Calculated properties

Compound  Space group  Theory  Result
LaRu2Ga3  P6/mmm  r2SCAN  average Bader volume per La atom 22.2 Å^3; average Bader volume per Ru atom 19.1 Å^3; average Bader volume per Ga atom 15.6 Å^3
K3BeF5  I4/mcm  r2SCAN  average Bader volume per K atom 18.3 Å^3; average Bader volume per Be atom 1.3 Å^3; average Bader volume per F atom 15.7 Å^3
Hf2AlSn  P21/m  r2SCAN  average Bader volume per Hf atom 17.5 Å^3; average Bader volume per Al atom 18.2 Å^3; average Bader volume per Sn atom 29.5 Å^3
rhombohedral NiCr7O12  #161  r2SCAN+U  average Bader volume per Ni atom 8.4 Å^3; average Bader volume per Cr atom 7.6 Å^3; average Bader volume per O atom 11.0 Å^3